Task: estimate the DFT-r2SCAN result for TiW5 (Cmmm, #65).
Answer: electrons per atom (filled shells, Ti 3d) 2.9, band centre from the Fermi level (filled shells, Ti 3d) -1.73 eV, electrons per atom (filled shells, W 5d) 5.0 and band centre from the Fermi level (filled shells, W 5d) -2.53 eV

Task: estimate the DFT-r2SCAN result for Mg6NiIn2 (P-62m).
Answer: electrons per atom (filled shells, Ni 3d) 9.2, band centre from the Fermi level (filled shells, Ni 3d) -1.54 eV, electrons per atom (filled shells, In 5s) 1.6, band centre from the Fermi level (filled shells, In 5s) -5.56 eV, electrons per atom (filled shells, In 5p) 3.3 and band centre from the Fermi level (filled shells, In 5p) -2.55 eV